- S3 Sr1 V1 [Pm-3m], at the lattice parameters of SrSiS3: DFT (PBEsol) electronic DOS in a window of about ±0.2 eV centered on the Fermi energy 0.573 states/eV per atom, spin polarization near E_F 7.15 %, arithmetic mean of the Voigt and Reuss shear moduli 28.09 GPa, modulus of elasticity (Hill average) 76.19 GPa, c11 115.1 GPa, c12 74.81 GPa
- NiAuPd3Ag [P-6m2]: DFT (LDA) electronic DOS in a window of about ±0.2 eV centered on the Fermi energy 1.571 states/eV per atom, spin polarization near E_F -53.84 %, maximum local spin moment 0.654 Bohr magnetons
- Cl2 O1 Ru1 [Immm], 4 GPa: vdW-DF2 electronic DOS in a window of about ±0.2 eV centered on the Fermi energy 0.276 states/eV per atom, mean Fermi speed 6.510 10⁵ m/s
- Ti2MnIr2PdAl2 [P-4m2], +1.6% biaxial strain in the (001) plane: TM electronic DOS in a window of about ±0.2 eV centered on the Fermi energy 0.348 states/eV per atom
- Co1 Cu5 Pt2 [I4/mmm]: DFT (r2SCAN) electronic DOS in a window of about ±0.2 eV centered on the Fermi energy 0.342 states/eV per atom, maximum local spin moment 1.961 Bohr magnetons
- Ir2RhCo4Ni [P4/mmm]: vdW-DF-C09 electronic DOS in a window of about ±0.2 eV centered on the Fermi energy 1.602 states/eV per atom, spin polarization near E_F -7.55 %, maximum local spin moment 0.827 Bohr magnetons
- F1 Mo1 Te2 [R-3m]: DFT (PBEsol) electronic DOS in a window of about ±0.2 eV centered on the Fermi energy 0.600 states/eV per atom, mean Fermi speed 3.697 10⁵ m/s
- Ru2CoPt4Cu [P4/mmm]: rVV10 electronic DOS in a window of about ±0.2 eV centered on the Fermi energy 1.139 states/eV per atom, spin polarization near E_F -15.42 %, arithmetic mean of the Voigt and Reuss shear moduli 93.64 GPa, modulus of elasticity (Hill average) 245.6 GPa, c11 298.9 GPa, c12 185.4 GPa
- B2 Cr1 [R-3m], ε_biax = -1.2% in the (10-10) plane: optB88-vdW electronic DOS in a window of about ±0.2 eV centered on the Fermi energy 0.408 states/eV per atom
- Ag5 Au2 [C2/m], ε_biax = +2% in the (100) plane: DFT (PBEsol) electronic DOS in a window of about ±0.2 eV centered on the Fermi energy 0.263 states/eV per atom, strain energy 4.794 meV/atom, average of the two in-plane principal stresses (tension taken as positive) 2.346 GPa
- Au1 Ni1 S2 [P2/c]: DFT (r2SCAN) electronic DOS in a window of about ±0.2 eV centered on the Fermi energy 0.581 states/eV per atom, arithmetic mean of the Voigt and Reuss shear moduli 33.92 GPa, modulus of elasticity (Hill average) 91.71 GPa, polycrystalline Poisson's ratio ν (Hill average) 0.352, aggregate compressional wave velocity V_P 4.356 km/s, polycrystalline transverse sound velocity 2.083 km/s
- Al1 Bi2 O6 V1 [P4/mmm]: WC electronic DOS in a window of about ±0.2 eV centered on the Fermi energy 0.311 states/eV per atom, spin polarization near E_F 66.46 %, maximum local spin moment 1.436 Bohr magnetons
- PbSi2C2 [R3m]: TM electronic DOS in a window of about ±0.2 eV centered on the Fermi energy 0.190 states/eV per atom
- Cr1 Pt4 [I4/m]: DFT (r2SCAN) (remark: not the ground state) electronic DOS in a window of about ±0.2 eV centered on the Fermi energy 1.321 states/eV per atom, spin polarization near E_F 44.29 %, maximum local spin moment 3.264 Bohr magnetons
- Al1 Cu2 Fe1 O4 [P-3m1]: MS-PBEl electronic DOS in a window of about ±0.2 eV centered on the Fermi energy 0.460 states/eV per atom, spin polarization near E_F 12.21 %, maximum local spin moment 3.203 Bohr magnetons
- Pt1 Sn2 Te6 [P-3m1], ε_biax = -1.2% in the (10-10) plane: hybrid DFT (HSE06) electronic DOS in a window of about ±0.2 eV centered on the Fermi energy 0.243 states/eV per atom
- Hf1 Rh5 [Cmmm]: vdW-DF-cx electronic DOS in a window of about ±0.2 eV centered on the Fermi energy 1.144 states/eV per atom
- La1 Ni1 Rh1 Sn2 [P4/nmm]: r2SCAN+rVV10 electronic DOS in a window of about ±0.2 eV centered on the Fermi energy 0.482 states/eV per atom
- Ir1 Mo3 Rh4 [Cmm2]: DFT (PBEsol) electronic DOS in a window of about ±0.2 eV centered on the Fermi energy 0.947 states/eV per atom, arithmetic mean of the Voigt and Reuss shear moduli 138.6 GPa, modulus of elasticity (Hill average) 360.4 GPa, polycrystalline Poisson's ratio ν (Hill average) 0.300, aggregate compressional wave velocity V_P 6.109 km/s, polycrystalline transverse sound velocity 3.264 km/s
- Ag1 Al4 Co3 [P3m1]: hybrid DFT (HSE06) electronic DOS in a window of about ±0.2 eV centered on the Fermi energy 0.258 states/eV per atom, spin polarization near E_F 23.81 %, maximum local spin moment 2.015 Bohr magnetons
- CaSn2Bi2 [R-3m]: DFT (LDA) electronic DOS in a window of about ±0.2 eV centered on the Fermi energy 0.091 states/eV per atom
- As1 Ga2 In2 N3 [R3m]: MS0 electronic DOS in a window of about ±0.2 eV centered on the Fermi energy 0.069 states/eV per atom
- Ba2 Ir1 O4 [I4/mmm]: WC electronic DOS in a window of about ±0.2 eV centered on the Fermi energy 0.544 states/eV per atom
- Ru3 Si3 W1 Zr2 [Amm2], ε_biax = +1.5% in the (001) plane: DFT (r2SCAN) electronic DOS in a window of about ±0.2 eV centered on the Fermi energy 0.574 states/eV per atom, strain energy 7.452 meV/atom, average of the two in-plane principal stresses (tension taken as positive) 5.039 GPa
- Ga1 Pt2 Si1 [P2_1/m]: r2SCAN-L electronic DOS in a window of about ±0.2 eV centered on the Fermi energy 0.227 states/eV per atom
- γ-TiAl, uniaxial strain ∥ [001]: +0.5%: DFT (LDA) electronic DOS in a window of about ±0.2 eV centered on the Fermi energy 0.914 states/eV per atom, mean Fermi speed 3.682 10⁵ m/s, strain energy 0.098 meV/atom, uniaxial tensile stress (negative in compression) 0.560 GPa
- In3 Ir2 Rh1 Zr3 [P-62m], at the lattice parameters of Zr3Ir2RhAl3: DFT (r2SCAN) electronic DOS in a window of about ±0.2 eV centered on the Fermi energy 0.477 states/eV per atom
- WMo3N4 [C2/m], +1% uniaxial strain along [001]: DFT (r2SCAN) electronic DOS in a window of about ±0.2 eV centered on the Fermi energy 0.407 states/eV per atom, strain energy 1.375 meV/atom, uniaxial tensile stress (negative in compression) 4.620 GPa
- Te2 V1 [P-3m1]: rVV10 electronic DOS in a window of about ±0.2 eV centered on the Fermi energy 0.879 states/eV per atom, mean Fermi speed 1.855 10⁵ m/s, spin polarization near E_F 74.26 %, maximum local spin moment 1.356 Bohr magnetons
- Al1 C1 Co1 Fe2 [P4/mmm], 3 GPa: OFR2 electronic DOS in a window of about ±0.2 eV centered on the Fermi energy 0.741 states/eV per atom, spin polarization near E_F -44.16 %, maximum local spin moment 1.014 Bohr magnetons
- Cr2 Ta3 [I4/mmm], ε_biax = +3.6% in the (001) plane: DFT (r2SCAN) electronic DOS in a window of about ±0.2 eV centered on the Fermi energy 1.075 states/eV per atom, strain energy 41.75 meV/atom, average of the two in-plane principal stresses (tension taken as positive) 11.72 GPa
- MnAl [P4/mmm], -1.5% uniaxial strain along [110]: DFT (r2SCAN) electronic DOS in a window of about ±0.2 eV centered on the Fermi energy 0.503 states/eV per atom, mean Fermi speed 5.429 10⁵ m/s, spin polarization near E_F -43.94 %, maximum local spin moment 2.723 Bohr magnetons, strain energy 1.800 meV/atom, uniaxial tensile stress (negative in compression) -2.645 GPa; vs experiment: unstrained MnAl (τ, P4/mmm): ordered moment = 1.94 μB (for Mn)